Computed values

## IrSi (P2_1/c), (010) surface, film thickness 20.5 Å
optB88-vdW results
density of states within about 0.2 eV of the Fermi level: 0.199 states/eV per atom

## BaCoGe (P4/nmm), (100) surface, film thickness 14.0 Å
PBEsol results
density of states within about 0.2 eV of the Fermi level: 0.861 states/eV per atom
spin polarisation near the Fermi level: 0.31 %
largest spin moment on one atom: 0.017 μB

## LaRhSi (P213), (001) surface, 9.5 Å film
r²SCAN results
density of states within about 0.2 eV of the Fermi level: 0.706 states/eV per atom

## Rh2Pt (I4/mmm), (100) surface, film thickness 4.1 Å
WC results
density of states within about 0.2 eV of the Fermi level: 2.107 states/eV per atom

## Y5P4S (I4/m), (100) surface, film thickness 8.8 Å
r²SCAN results
density of states within about 0.2 eV of the Fermi level: 0.233 states/eV per atom

## Y2Ni2Ga (Immm), (010) surface, film thickness 7.9 Å
r²SCAN results
density of states within about 0.2 eV of the Fermi level: 0.852 states/eV per atom

## MgIr2Sn2 (P-3m1), (10-10) surface, film thickness 11.6 Å
r2SCAN+SOC results
density of states within about 0.2 eV of the Fermi level: 0.484 states/eV per atom

## FeAl (Imma), (001) surface, film thickness 12.2 Å
HSE06 results
density of states within about 0.2 eV of the Fermi level: 0.218 states/eV per atom
spin polarisation near the Fermi level: -1.76 %
largest spin moment on one atom: 2.996 μB

## MgLaRhSi2 (I-4m2), (100) surface, 4.1 Å film
PBEsol results
density of states within about 0.2 eV of the Fermi level: 0.675 states/eV per atom

## Sc3Rh (Pnma), (010) surface, 8.4 Å film
optPBE-vdW results
density of states within about 0.2 eV of the Fermi level: 1.497 states/eV per atom

## Cs3Rb3Bi2 (P3m1), (11-20) surface, 9.7 Å film
PBEsol results
density of states within about 0.2 eV of the Fermi level: 0.850 states/eV per atom

## Sc2HfPd3Ge3 (Amm2)
PBEsol results
density of states within about 0.2 eV of the Fermi level: 0.630 states/eV per atom
shear modulus (Hill average): 56.36 GPa
Young's modulus (Hill average): 149.8 GPa
Poisson's ratio (Hill average): 0.329
longitudinal speed of sound in a polycrystal: 4.979 km/s
transverse speed of sound in a polycrystal: 2.512 km/s

## Ag2GeTe3 (Imm2), (010) surface, film thickness 13.1 Å
LDA results
density of states within about 0.2 eV of the Fermi level: 0.295 states/eV per atom

## Ga5Al7 (C2/m), (100) surface, film thickness 6.6 Å
r2SCAN+D4+SOC results
remark: doubtful
density of states within about 0.2 eV of the Fermi level: 0.447 states/eV per atom

## Lu2Pt (Pnma), (001) surface, film thickness 12.7 Å
vdW-DF-C09 results
density of states within about 0.2 eV of the Fermi level: 0.972 states/eV per atom

## SrAu2Al2, (100)-oriented film, around 9 Å in thickness, indices relative to the ordered structure's axes, outermost Al exchanged for In
GAM results
density of states within about 0.2 eV of the Fermi level: 0.586 states/eV per atom